GaIrY [No. 62] by r²SCAN → volume 19.0 Å³ per atom
ordered Cs0.5K0.5MgSb0.5As0.5 [No. 44] by HSE06 → volume 32.7 Å³ per atom